Computed values

Au3Te6BrCl2 in P1 by rVV10 -> nearest-neighbor distance averaged over Br atoms 3.006 Å